DFT results

With optB86b-vdW on r2SCAN geometries, we obtain for dissolved Au in NbSi2 (P6222) (rich limits set by the pure elements or spontaneous vacancies, ignoring other compounds) (remark: the same calculation in r2SCAN missed its lab check; this route is in doubt) an equilibrium E_a for Nb-vacancy-assisted diffusion from the ground-state site, Nb-rich of 10.87 eV and a Si-rich equilibrium activation enthalpy of diffusion via V_Nb, with its most stable site as the zero of energy of 6.87 eV.